When a Ga atom (neighbours O at 1.82, 1.86 and 1.86 Å; nearest metal Zn at 2.88 Å; 1.59 Å from the defect) with the most spin in its sphere at an O vacancy (charge +1; the missing O was bonded to 1 Ga and 3 Zn; nearest metals Ga at 1.6 Å, Zn at 2.0 Å, Zn at 2.1 Å, Zn at 2.3 Å and Zn at 3.3 Å) in amorphous In-Ga-Zn oxide (In:Ga:Zn = 1:1:2) is calculated with HSE06 on r²SCAN geometries (remark: a learned potential made the glass; this form is never the stable one in HSE06), the s-projected atomic spin population (PAW sphere) is 0.066 electrons, the on-site p spin magnetisation within the PAW radius is 0.095 electrons and the net spin of d character in the atom's projector augmented-wave sphere is 0.013 electrons.